* Sb2Se3 (C2/m), (201) surface, ending in Se over Se, Sb, Sb and Se: r²SCAN+rVV10 half the trace of the surface stress tensor (tensile positive) 0.3 N/m